Relaxed structures from a DFT study of Al on Cd's site at the perfect screw dislocation in CdTe (F-43m)

They can include metastable forms and reference structures, such as a clean host or a free molecule. Learned potentials proposed many of the starting structures, and made any amorphous part.

The defect in the dipole's cell (AlCd287Te288, charge +1), relaxed in r2SCAN:
576
Lattice="24.4714 -22.6404 2.3182 23.7863 22.6404 -2.3204 0 0 18.5481" pbc="T T T"
Cd 33.025 11.842 -0.913
Cd 30.338 8.064 -0.793
Cd 16.934 11.738 -0.838
Te 16.935 14.571 -0.78
Te 27.662 7.114 -0.651
Te 22.309 10.812 -0.657
Te 30.337 10.903 -0.729
Cd 22.285 7.972 -0.646
Cd 24.975 11.783 -0.621
Te 24.973 14.617 -0.484
Cd 19.596 15.521 -0.537
Cd 27.637 15.603 -0.533
Te 19.545 18.341 -0.227
Te 27.582 18.427 -0.249
Cd 22.201 19.322 -0.166
Te 2.281 -0.468 0.218
Cd 30.575 -3.227 0.349
Cd 45.151 0.415 0.317
Cd 4.938 0.515 0.273
Cd 14.464 -3.309 0.486
Te 42.489 -0.564 0.451
Te 10.301 -0.441 0.502
Te 4.899 3.339 0.542
Te 36.068 -4.133 0.595
Cd 7.564 4.295 0.747
Cd 39.756 4.184 0.777
Te 7.568 7.128 0.804
Cd 36.049 -6.969 0.916
Cd 37.051 0.41 0.916
Te 37.072 3.247 1.02
Te 39.73 7.025 0.966
Cd 10.252 8.032 1.083
Cd 12.923 11.822 1.142
Cd 34.37 8.032 1.236
Te 12.941 3.247 1.294
Te 15.601 7.025 1.347
Cd 11.922 -6.966 1.397
Cd 12.922 0.411 1.401
Te 34.345 10.874 1.391
Cd 15.622 4.182 1.538
Te 31.679 7.134 1.518
Cd 18.274 7.956 1.549
Te 18.286 10.795 1.493
Te 9.248 -7.957 1.598
Cd 31.685 4.295 1.571
Cd 20.949 11.75 1.647
Cd 28.993 11.834 1.605
Te 11.935 -4.132 1.718
Te 20.985 3.249 1.741
Te 23.649 7.051 1.672
Cd 26.31 8.03 1.67
Te 26.317 10.872 1.72
Cd 38.59 -3.31 1.832
Te 34.428 -0.44 1.809
Te 29.013 3.358 1.784
Cd 23.65 4.211 1.807
Te 20.95 14.58 1.778
Te 28.999 14.668 1.761
Cd 23.608 15.559 1.832
Te 18.353 -0.566 1.866
Cd 6.461 -3.229 1.966
Cd 21.013 0.413 1.997
Cd 29.056 0.523 2.048
Te 26.404 -0.468 2.1
Te 23.559 18.377 2.134
Cd 26.217 19.367 2.089
Te 23.891 -4.261 2.504
Cd 18.529 -3.352 2.529
Cd 26.553 -3.284 2.54
Te 46.523 -0.514 2.609
Te 6.287 -0.442 2.573
Cd 0.923 0.473 2.557
Te 31.944 -4.185 2.703
Cd 24.003 -18.417 2.824
Cd 23.951 -7.091 2.787
Te 15.873 -4.302 2.812
Cd 34.591 -3.182 2.78
Cd 41.088 0.36 2.819
Cd 8.933 0.539 2.825
Te 21.337 -19.394 2.892
Te 26.67 -11.776 2.947
Te 21.284 -8.061 2.857
Te 29.334 -7.976 2.864
Te 23.996 -15.582 2.956
Cd 26.666 -14.613 2.968
Cd 21.293 -10.896 2.978
Cd 29.343 -10.814 3.03
Cd 32.011 -7.027 3.007
Cd 18.626 -14.684 3.083
Te 18.618 -11.846 3.141
Cd 15.921 -7.124 3.105
Te 38.443 -0.659 3.103
Te 41.09 3.207 3.068
Te 8.922 3.362 3.076
Te 34.721 -11.767 3.254
Te 37.386 -7.978 3.28
Cd 38.395 7.998 3.309
Cd 35.723 4.214 3.373
Te 11.595 7.065 3.428
Cd 13.241 -10.82 3.5
Te 35.716 7.058 3.523
Te 14.273 10.845 3.491
Cd 11.596 4.222 3.579
Cd 14.27 8.004 3.644
Te 13.248 -7.979 3.674
Cd 33.008 11.841 3.734
Cd 40.051 -7.121 3.847
Cd 30.34 8.067 3.849
Cd 16.956 11.738 3.812
Cd 7.894 -7.018 3.939
Te 14.311 -0.658 3.85
Te 16.955 3.208 3.884
Te 33.046 3.356 3.872
Te 19.619 7.012 3.883
Te 30.307 10.907 3.935
Te 16.932 14.571 3.86
Cd 19.623 4.168 4.039
Te 27.651 7.147 4.012
Cd 22.283 7.961 3.971
Te 22.305 10.804 3.972
Cd 24.942 11.813 4.025
Te 40.009 -4.301 4.144
Cd 16.956 0.358 4.137
Cd 33.057 0.53 4.124
Te 25.011 3.303 4.139
Cd 27.667 4.296 4.1
Te 24.979 14.632 4.144
Cd 19.589 15.524 4.088
Cd 27.649 15.615 4.083
Te 7.825 -4.183 4.246
Cd 10.473 -3.173 4.165
Te 22.386 -0.507 4.347
Cd 42.661 -3.347 4.425
Te 30.408 -0.442 4.378
Cd 25.048 0.467 4.397
Te 19.546 18.34 4.413
Te 27.582 18.431 4.383
Cd 22.211 19.296 4.486
Cd 22.539 -3.32 4.804
Te 19.88 -4.298 4.864
Te 27.916 -4.219 4.883
Te 2.282 -0.467 4.854
Cd 4.939 0.515 4.908
Cd 30.578 -3.237 4.984
Cd 45.154 0.408 4.965
Te 25.357 -19.341 5.133
Te 25.304 -8.02 5.116
Cd 14.463 -3.307 5.123
Te 42.489 -0.566 5.09
Te 10.306 -0.436 5.139
Cd 19.977 -18.471 5.233
Cd 28.022 -18.368 5.183
Cd 19.939 -7.124 5.172
Cd 27.973 -7.052 5.165
Te 36.065 -4.131 5.231
Te 4.901 3.339 5.179
Te 28.019 -15.534 5.29
Cd 22.642 -14.663 5.282
Te 22.643 -11.825 5.294
Cd 25.314 -10.857 5.26
Te 19.971 -15.631 5.387
Cd 30.69 -14.575 5.428
Te 30.698 -11.738 5.364
Te 17.27 -8.069 5.415
Te 33.375 -7.954 5.354
Cd 39.757 4.184 5.413
Cd 7.565 4.295 5.383
Te 7.568 7.129 5.441
Cd 17.274 -10.904 5.471
Cd 33.379 -10.797 5.547
Cd 36.045 -6.966 5.552
Cd 37.051 0.41 5.551
Te 39.732 7.025 5.603
Te 37.073 3.247 5.657
Cd 10.251 8.033 5.72
Te 14.588 -11.801 5.785
Cd 12.918 11.825 5.774
Te 12.95 3.254 5.932
Cd 34.385 8.024 5.868
Cd 11.92 -6.966 6.034
Cd 12.928 0.417 6.04
Te 15.616 7.034 5.987
Te 34.362 10.868 6.014
Te 31.697 7.119 6.142
Te 18.33 10.804 6.147
Te 9.242 -7.958 6.234
Cd 15.631 4.19 6.176
Cd 31.695 4.281 6.203
Cd 18.289 7.964 6.19
Te 23.643 7.057 6.304
Cd 26.296 8.02 6.345
Cd 20.992 11.775 6.275
Cd 28.995 11.853 6.279
Te 11.933 -4.131 6.358
Te 34.429 -0.441 6.448
Te 20.985 3.259 6.381
Te 29.024 3.341 6.407
Cd 23.653 4.207 6.446
Te 20.936 14.59 6.42
Te 28.991 14.675 6.392
Cd 38.586 -3.305 6.466
Te 18.355 -0.559 6.504
Te 26.236 10.926 6.473
Cd 23.602 15.518 6.458
Cd 6.464 -3.227 6.599
Cd 21.015 0.421 6.636
Te 26.405 -0.47 6.735
Cd 29.061 0.508 6.68
Cd 26.219 19.353 6.727
Te 23.569 18.33 6.79
Te 23.891 -4.261 7.14
Cd 18.529 -3.347 7.167
Cd 26.554 -3.286 7.176
Te 6.288 -0.442 7.208
Cd 0.924 0.464 7.195
Te 31.945 -4.187 7.342
Te 46.528 -0.535 7.254
Cd 23.952 -7.091 7.423
Te 15.873 -4.298 7.449
Cd 34.59 -3.182 7.417
Te 21.337 -19.399 7.534
Cd 24.002 -18.419 7.465
Te 21.285 -8.06 7.493
Te 29.333 -7.977 7.502
Cd 41.085 0.363 7.454
Cd 8.935 0.54 7.461
Te 23.995 -15.585 7.595
Cd 26.665 -14.615 7.608
Te 26.669 -11.778 7.585
Cd 21.295 -10.896 7.614
Cd 32.01 -7.028 7.646
Cd 18.627 -14.684 7.718
Cd 29.341 -10.815 7.669
Cd 15.923 -7.12 7.741
Te 38.44 -0.657 7.741
Te 41.088 3.209 7.705
Te 8.923 3.361 7.713
Te 18.62 -11.846 7.778
Te 34.718 -11.765 7.89
Te 37.381 -7.976 7.916
Cd 38.398 8 7.946
Cd 35.725 4.213 8.011
Cd 13.255 -10.819 8.131
Te 11.596 7.065 8.063
Te 14.267 10.844 8.12
Cd 11.596 4.222 8.214
Te 35.719 7.057 8.162
Te 13.251 -7.979 8.309
Cd 14.27 8.003 8.279
Cd 16.942 11.745 8.433
Cd 33.049 11.843 8.358
Cd 40.044 -7.114 8.482
Te 14.316 -0.649 8.488
Te 16.972 3.227 8.522
Te 33.049 3.354 8.512
Te 19.661 7.056 8.525
Cd 30.371 8.042 8.477
Te 30.357 10.885 8.543
Te 16.923 14.576 8.494
Cd 7.9 -7.019 8.578
Te 27.688 7.102 8.62
Cd 22.341 7.974 8.63
Te 22.472 10.882 8.625
Cd 19.639 4.202 8.68
Cd 27.678 4.251 8.727
Al 24.977 11.79 8.664
Cd 19.572 15.536 8.736
Cd 27.654 15.554 8.738
Te 40.002 -4.296 8.78
Cd 10.465 -3.178 8.804
Cd 16.961 0.373 8.775
Cd 33.057 0.529 8.764
Te 25.01 3.298 8.776
Te 24.962 14.449 8.777
Te 7.814 -4.188 8.886
Te 22.386 -0.509 8.982
Te 30.408 -0.442 9.018
Cd 25.048 0.461 9.033
Te 19.536 18.35 9.046
Te 27.552 18.375 9.024
Cd 42.652 -3.341 9.057
Cd 22.196 19.313 9.109
Cd 22.539 -3.323 9.44
Te 19.88 -4.298 9.5
Te 27.916 -4.219 9.52
Te 2.28 -0.484 9.493
Cd 4.937 0.505 9.545
Cd 30.578 -3.237 9.623
Cd 45.15 0.415 9.595
Te 42.486 -0.561 9.726
Te 25.357 -19.35 9.772
Cd 28.022 -18.373 9.82
Te 25.304 -8.02 9.753
Cd 19.939 -7.125 9.808
Cd 27.973 -7.052 9.803
Cd 14.463 -3.302 9.76
Te 10.301 -0.44 9.776
Te 4.899 3.329 9.817
Cd 19.974 -18.468 9.868
Te 28.018 -15.539 9.928
Cd 22.641 -14.662 9.92
Te 22.643 -11.824 9.931
Cd 25.314 -10.856 9.898
Te 36.063 -4.13 9.87
Te 19.97 -15.628 10.024
Te 30.697 -11.74 10.003
Te 33.374 -7.956 9.993
Cd 7.563 4.289 10.021
Cd 30.689 -14.578 10.066
Cd 17.274 -10.904 10.108
Te 17.271 -8.069 10.051
Cd 39.756 4.186 10.051
Te 7.567 7.124 10.078
Cd 33.377 -10.799 10.185
Cd 36.043 -6.966 10.191
Cd 37.05 0.412 10.19
Te 39.731 7.027 10.242
Te 37.073 3.248 10.297
Te 14.588 -11.8 10.423
Cd 10.25 8.03 10.356
Cd 12.92 11.823 10.41
Cd 34.386 8.024 10.507
Te 12.946 3.251 10.567
Te 15.614 7.032 10.62
Cd 11.924 -6.966 10.67
Cd 12.922 0.414 10.676
Te 18.332 10.802 10.745
Te 34.36 10.867 10.658
Cd 15.628 4.187 10.813
Cd 31.696 4.281 10.842
Te 31.698 7.12 10.789
Cd 18.286 7.961 10.83
Te 26.243 10.914 10.831
Cd 29 11.846 10.84
Te 9.245 -7.96 10.871
Cd 26.3 8.008 10.908
Te 11.933 -4.131 10.991
Te 20.984 3.257 11.017
Te 23.643 7.055 10.965
Cd 20.985 11.769 10.955
Te 20.934 14.59 11.045
Cd 38.583 -3.305 11.106
Te 18.354 -0.561 11.14
Te 34.429 -0.439 11.088
Te 29.025 3.342 11.051
Cd 23.652 4.204 11.085
Te 28.99 14.665 11.051
Cd 23.596 15.512 11.145
Cd 6.436 -3.259 11.243
Cd 21.014 0.418 11.271
Cd 29.061 0.509 11.321
Te 26.405 -0.47 11.373
Te 23.562 18.339 11.39
Cd 26.214 19.35 11.371
Te 23.892 -4.262 11.777
Cd 18.529 -3.349 11.803
Cd 26.554 -3.287 11.813
Te 6.273 -0.468 11.846
Cd 0.923 0.464 11.831
Te 46.523 -0.524 11.884
Te 31.944 -4.186 11.981
Cd 24.002 -18.42 12.1
Te 21.285 -8.06 12.13
Te 29.333 -7.977 12.14
Cd 23.952 -7.092 12.061
Te 15.873 -4.3 12.084
Cd 34.589 -3.181 12.057
Cd 41.083 0.364 12.092
Cd 8.921 0.523 12.098
Te 21.335 -19.395 12.168
Te 23.995 -15.585 12.232
Cd 26.665 -14.616 12.244
Te 26.668 -11.778 12.223
Cd 21.294 -10.896 12.252
Cd 29.34 -10.815 12.307
Cd 32.009 -7.028 12.285
Te 41.087 3.211 12.343
Te 8.916 3.347 12.35
Cd 18.626 -14.682 12.356
Te 18.62 -11.845 12.416
Cd 15.923 -7.122 12.377
Te 38.44 -0.656 12.379
Te 34.719 -11.768 12.526
Te 37.381 -7.977 12.554
Cd 38.396 7.999 12.586
Cd 35.723 4.215 12.651
Te 11.594 7.058 12.698
Cd 13.253 -10.82 12.772
Cd 11.589 4.214 12.85
Te 35.716 7.059 12.804
Te 14.277 10.842 12.75
Te 13.25 -7.98 12.946
Cd 14.268 8 12.915
Cd 33.006 11.836 12.989
Cd 40.043 -7.116 13.126
Te 14.307 -0.66 13.123
Cd 30.343 8.058 13.11
Cd 16.959 11.736 13.058
Te 16.935 14.57 13.127
Cd 7.896 -7.025 13.216
Te 16.953 3.206 13.16
Te 33.046 3.358 13.153
Te 19.617 7.01 13.164
Te 27.653 7.139 13.235
Te 30.305 10.9 13.157
Cd 19.62 4.165 13.321
Cd 22.28 7.957 13.285
Te 22.298 10.801 13.263
Cd 24.936 11.803 13.285
Te 40.002 -4.298 13.418
Cd 10.465 -3.182 13.437
Cd 16.952 0.355 13.412
Cd 33.057 0.532 13.403
Te 25.009 3.3 13.413
Cd 27.667 4.288 13.354
Te 24.979 14.623 13.434
Cd 19.589 15.525 13.386
Cd 27.647 15.608 13.395
Te 7.814 -4.193 13.521
Te 22.386 -0.51 13.617
Cd 42.651 -3.343 13.701
Te 30.408 -0.44 13.657
Cd 25.048 0.463 13.67
Te 19.544 18.344 13.681
Te 27.58 18.427 13.665
Cd 22.206 19.304 13.735
Te 19.88 -4.3 14.136
Cd 22.538 -3.323 14.076
Te 2.277 -0.483 14.127
Te 27.916 -4.219 14.157
Cd 45.148 0.417 14.232
Cd 4.934 0.504 14.182
Cd 30.577 -3.235 14.262
Te 25.356 -19.35 14.406
Te 25.304 -8.02 14.39
Cd 19.938 -7.126 14.445
Cd 27.973 -7.052 14.44
Cd 14.46 -3.311 14.397
Te 42.486 -0.561 14.363
Te 10.295 -0.446 14.412
Cd 19.973 -18.466 14.505
Cd 28.021 -18.374 14.456
Cd 25.314 -10.857 14.535
Te 36.063 -4.13 14.508
Te 4.897 3.329 14.452
Te 28.018 -15.54 14.564
Cd 22.64 -14.662 14.556
Te 22.642 -11.824 14.569
Te 30.699 -11.741 14.639
Te 33.375 -7.956 14.63
Te 19.968 -15.627 14.661
Cd 30.69 -14.578 14.702
Cd 17.273 -10.905 14.746
Te 17.269 -8.07 14.688
Cd 39.755 4.186 14.69
Cd 7.561 4.289 14.656
Te 7.567 7.123 14.714
Cd 33.379 -10.799 14.821
Cd 36.044 -6.966 14.83
Cd 37.05 0.413 14.829
Te 37.071 3.25 14.937
Te 39.729 7.027 14.881
Cd 10.251 8.029 14.991
Cd 12.926 11.821 15.041
Te 14.587 -11.801 15.063
Cd 34.371 8.028 15.143
Te 12.938 3.244 15.204
Cd 11.917 -6.971 15.306
Cd 12.918 0.408 15.312
Te 15.6 7.022 15.259
Te 34.343 10.871 15.285
Te 31.679 7.131 15.421
Te 18.284 10.793 15.401
Te 9.24 -7.964 15.509
Cd 15.619 4.179 15.451
Cd 31.685 4.292 15.478
Cd 18.272 7.955 15.47
Cd 28.991 11.832 15.514
Te 11.93 -4.137 15.627
Te 23.647 7.049 15.595
Cd 26.31 8.025 15.579
Te 26.316 10.866 15.574
Cd 20.945 11.749 15.584
Cd 38.585 -3.308 15.746
Te 34.427 -0.437 15.727
Te 20.983 3.247 15.655
Te 29.013 3.355 15.678
Cd 23.649 4.209 15.723
Te 20.949 14.58 15.689
Te 28.997 14.665 15.685
Te 18.352 -0.567 15.777
Cd 23.608 15.555 15.769
Cd 6.461 -3.232 15.881
Cd 21.012 0.411 15.908
Te 26.404 -0.469 16.009
Cd 29.056 0.521 15.953
Te 23.558 18.377 16.042
Cd 26.217 19.365 16.01
Te 23.891 -4.263 16.413
Cd 18.528 -3.354 16.44
Cd 26.552 -3.285 16.449
Te 46.524 -0.527 16.515
Te 6.282 -0.446 16.485
Cd 0.922 0.466 16.467
Te 31.944 -4.184 16.619
Cd 24.002 -18.418 16.735
Cd 23.95 -7.092 16.697
Te 15.871 -4.303 16.721
Cd 34.59 -3.179 16.695
Cd 41.085 0.362 16.731
Cd 8.93 0.535 16.737
Te 21.335 -19.393 16.804
Te 21.283 -8.061 16.767
Te 29.334 -7.976 16.777
Te 23.995 -15.584 16.868
Cd 26.665 -14.615 16.88
Te 26.67 -11.777 16.859
Cd 21.292 -10.896 16.889
Cd 29.342 -10.814 16.943
Cd 32.01 -7.026 16.922
Cd 18.624 -14.683 16.994
Cd 15.919 -7.126 17.015
Te 38.441 -0.658 17.016
Te 41.088 3.209 16.979
Te 8.917 3.357 16.987
Te 18.617 -11.846 17.055
Te 34.724 -11.769 17.16
Te 37.387 -7.979 17.189
Cd 38.388 8 17.223
Cd 35.717 4.219 17.288
Te 11.589 7.06 17.337
Cd 13.239 -10.822 17.405
Te 35.707 7.063 17.439
Te 14.258 10.84 17.395
Cd 11.591 4.217 17.489
Te 13.247 -7.981 17.582
Cd 14.262 7.999 17.553
Cd 40.052 -7.122 17.759
Te 14.308 -0.66 17.76
Te 16.953 3.205 17.795
Te 33.039 3.365 17.788
Te 19.621 7.01 17.797
Cd 7.892 -7.022 17.856
Cd 16.953 0.355 18.048
Cd 33.052 0.538 18.039
Cd 19.62 4.168 17.954
Cd 27.669 4.272 18.001
Te 40.009 -4.302 18.054
Cd 10.471 -3.178 18.075
Te 25.008 3.293 18.05
Te 7.823 -4.187 18.159
Cd 42.66 -3.346 18.337
Te 22.384 -0.515 18.255
Te 30.402 -0.431 18.293
Cd 25.045 0.46 18.308
Cd 22.538 -3.327 18.714
Te 19.879 -4.303 18.774
Te 27.915 -4.216 18.794
Te 25.357 -19.347 19.042
Te 25.304 -8.018 19.027
Cd 19.974 -18.466 19.142
Cd 28.021 -18.372 19.092
Cd 19.936 -7.129 19.083
Cd 27.973 -7.049 19.076
Te 28.02 -15.538 19.2
Cd 22.641 -14.661 19.192
Te 22.643 -11.823 19.205
Cd 25.314 -10.855 19.171
Te 19.97 -15.627 19.298
Cd 30.692 -14.577 19.338
Te 30.702 -11.74 19.275
Te 17.267 -8.072 19.325
Te 33.378 -7.957 19.266
Cd 17.265 -10.908 19.383
Cd 33.384 -10.8 19.456
Te 14.577 -11.8 19.698
